{"compound": "zinc-doped Hf0.5Zr0.5O2 in the polar Pca2_1 phase, Zn on 3.12% of cation sites with compensating V_O on 1.56% of O sites", "system": "(111) film, 0% biaxial strain, one Zr16Hf15ZnO63 SQS", "method": "r2SCAN+rVV10", "average Bader charge of Zn [e]": 1.37, "average Bader charge of Hf [e]": 2.73, "average Bader charge of Zr [e]": 2.69, "average Bader charge of O [e]": -1.35}
{"compound": "wurtzite ZnO with Be on 41.7% of the cation sites", "system": "stress-free, one quasi-random Zn28Be20O48 cell", "method": "r2SCAN+rVV10", "average Bader charge of Zn [e]": 1.28, "average Bader charge of Be [e]": 1.76, "average Bader charge of O [e]": -1.48}
{"compound": "wz-ZnO with La and compensating vacancies on 8.33% and 4.17% of the cation lattice sites, respectively", "system": "zero stress, one Zn42La4O48 special quasirandom structure (SQS)", "method": "r2SCAN+rVV10", "average Bader charge of Zn [e]": 1.28, "average Bader charge of La [e]": 2.10, "average Bader charge of O [e]": -1.29}
{"compound": "wurtzite ZnO containing 41.7 at.% cadmium relative to total cations", "system": "zero stress, one Zn28Cd20O48 special quasirandom structure (SQS)", "method": "r2SCAN+rVV10", "average Bader charge of Zn [e]": 1.29, "average Bader charge of Cd [e]": 1.21, "average Bader charge of O [e]": -1.25}